First-principles data

baddeleyite-type HfO2, tungsten–yttrium complex (W_Hf–Y_Hf), charge -1, spin 1, about C1 symmetry, nucleus: Hf with 7 O at 2.05 to 2.25 Å, 3.41 Å from the atom with the most spin
functional: DD-PBE0 on HSE06 geometries
remark: hardly checked against measurements for such a metal; the isotropic part lacks core polarization
¹⁷⁷Hf isotropic hyperfine parameter a_iso: 7.82 MHz
dipolar ¹⁷⁷Hf hyperfine coupling constant T (A∥ = a_iso + 2T): -0.24 MHz

HfZrO4 [#7], lanthanum–silicon complex (La_Zr–Si_Hf), polar orthorhombic phase, Hf and Zr in alternate (001) planes, charge 0, spin 1/2, about C1 symmetry, nucleus: Hf with 7 O at 2.09 to 2.32 Å, 3.44 Å from the atom with the most spin
functional: DD-PBE0 on HSE06 geometries
remark: a lower, rearranged state exists; the isotropic part lacks core polarization
¹⁷⁷Hf isotropic hyperfine parameter a_iso: -11.1 MHz
dipolar ¹⁷⁷Hf hyperfine coupling constant T (A∥ = a_iso + 2T): 0.37 MHz